First-principles data

Compound & Symmetry & Case & Functional & Remark & Result \\
\hline
ordered In$_{0.6}$Ga$_{0.4}$Sb & No. 8 & - & r2SCAN & - & shortest bond length from Ga to its first coordination sphere 2.661 Å; maximum first-shell Ga–neighbour separation r$_{max}$ 2.703 Å \\
CdAlGaS4 & I-4 & - & PBEsol & doubtful & shortest bond length from Ga to its first coordination sphere 2.304 Å; maximum first-shell Ga–neighbour separation r$_{max}$ 2.304 Å \\
In2GaPAs2 & Cm & - & PBEsol & - & shortest bond length from Ga to its first coordination sphere 2.355 Å; maximum first-shell Ga–neighbour separation r$_{max}$ 2.482 Å \\
ordered In$_{0.375}$Ga$_{0.625}$Sb & No. 6 & - & PBE & - & shortest bond length from Ga to its first coordination sphere 2.669 Å; maximum first-shell Ga–neighbour separation r$_{max}$ 2.760 Å \\
Cd4 Cu1 Ga1 O6 & No. 10 & - & PBEsol & - & shortest bond length from Ga to its first coordination sphere 1.899 Å; maximum first-shell Ga–neighbour separation r$_{max}$ 1.899 Å \\
As3 Ga1 In2 & No. 9 & - & PBE & - & shortest bond length from Ga to its first coordination sphere 2.506 Å; maximum first-shell Ga–neighbour separation r$_{max}$ 2.530 Å \\
In3Ga3N4As2 & Cm & - & PBEsol & - & shortest bond length from Ga to its first coordination sphere 1.932 Å; maximum first-shell Ga–neighbour separation r$_{max}$ 2.341 Å \\
Ga1 In1 N3 Sc1 & No. 8 & - & PBEsol & - & shortest bond length from Ga to its first coordination sphere 1.937 Å; maximum first-shell Ga–neighbour separation r$_{max}$ 2.025 Å \\
InGa5N4As2 & Cm & - & PBEsol & - & shortest bond length from Ga to its first coordination sphere 1.932 Å; maximum first-shell Ga–neighbour separation r$_{max}$ 2.071 Å \\
As3 Ga2 In1 & No. 8 & - & PBE & - & shortest bond length from Ga to its first coordination sphere 2.467 Å; maximum first-shell Ga–neighbour separation r$_{max}$ 2.563 Å \\
C2 Ga1 V1 & No. 156 & +3.6% biaxial strain in the (0001) plane & PBEsol & doubtful & shortest bond length from Ga to its first coordination sphere 2.037 Å; maximum first-shell Ga–neighbour separation r$_{max}$ 2.161 Å; strain component in the direction normal to (0001) -4.415 % \\
ordered Ga$_{0.5}$Al$_{0.5}$Sb & No. 8 & - & PBEsol & - & shortest bond length from Ga to its first coordination sphere 2.647 Å; maximum first-shell Ga–neighbour separation r$_{max}$ 2.653 Å \\
ordered Ga$_{0.625}$Al$_{0.375}$N & No. 8 & - & PBEsol & - & shortest bond length from Ga to its first coordination sphere 1.931 Å; maximum first-shell Ga–neighbour separation r$_{max}$ 1.964 Å \\
ordered ScAl$_{0.5}$Ga$_{0.5}$O$_{3}$ & No. 8 & - & PBE & - & shortest bond length from Ga to its first coordination sphere 1.866 Å; maximum first-shell Ga–neighbour separation r$_{max}$ 1.945 Å \\